Task: estimate the HSE06 at r2SCAN's lattice result for Mg_i in diamond cubic Si (space group Fd-3m, cubic) (charge +2, Td symmetry).
Answer: average Mg–Si bond length (4 bonds of the defect Mg, 64-site supercell, single k-point) 2.499 angstrom